First-principles data

TiZr2S4Se2, sheet / r²SCAN / EA: 5.5 eV